cubic ScN, (001) surface plane, 4.5 Å thick film
functional: DFT (PBE)
specific surface energy: 1.2 J m⁻²

KCaCO3F (space group P-6m2), (11-20) surface plane, 7.7 Å thick film
functional: MACE-MPA-0 (machine-learned potential)
specific surface energy: 0.5 J m⁻²

AlRhCo2 (space group Pmmm), (110) surface, 8.4 Å film
functional: PET-OMat-S (machine-learned potential)
specific surface energy: 1.6 J m⁻²

Ta2NbN3 (space group P-62m), (10-10) surface plane, 13.5 Å thick film
functional: DFT (PBEsol)
specific surface energy: 3.5 J m⁻²

CsTlClBr (space group P4mm), (110) surface plane, 13.7 Å thick film
functional: PET-OMAD-S (machine-learned potential)
specific surface energy: 0.1 J m⁻²

NiAg3 (space group Pm-3m), (111) surface plane, 6.8 Å thick film
functional: DFT (r2SCAN)
remark: doubtful: it includes the strain energy of another functional's geometry
specific surface energy: 1.1 J m⁻²

Ag2F (space group P-3m1), (11-20) surface plane, 5.8 Å thick film
functional: PBE+D4
specific surface energy: 1.0 J m⁻²

rutile (TiO2), (110) surface plane, 6.6 Å thick film
functional: PET-OMAD-S+D3(BJ) (machine-learned potential)
specific surface energy: 0.8 J m⁻²
measured: TiO2 (rutile, P42/mnm): mean surface energy 2.2 J/m² (surface enthalpy)

rocksalt RbH (space group Fm-3m), (110) surface plane, 16.8 Å thick film
functional: optB86b-vdW
specific surface energy: 0.4 J m⁻²

NaCl-type NaH, (001) surface plane, 16.8 Å thick film
functional: DFT (PBE)
remark: doubtful: it includes the strain energy of another functional's geometry
specific surface energy: 0.2 J m⁻²

Co2Cu3 (space group Immm), (001) surface, 6.3 Å film
functional: MACE-MPA-0 (machine-learned potential)
specific surface energy: 2.8 J m⁻²

Sc2VN3 (space group P-3m1), (10-10) surface plane, 5.2 Å thick film
functional: RPBE
remark: doubtful: it includes the strain energy of another functional's geometry
specific surface energy: 2.2 J m⁻²